Calculated properties

formula & space group & system & functional & remark & smallest-magnitude principal value of the ³¹P hyperfine tensor [MHz] & middle principal phosphorus-31 HFC value by magnitude [MHz] & largest-magnitude principal value of the ³¹P hyperfine tensor [MHz] \\
\hline
zinc-blende GaP & F-43m, cubic & N on the P site neighboring O on the P site, charge 0, spin 1/2, about Cs symmetry, nucleus: P with 4 Ga at 2.35 to 2.43 Å, 2.43 Å from the atom with the most spin, mean of 2 alike & HSE06 & the isotropic part lacks core polarization & 123 & 126 & 186 \\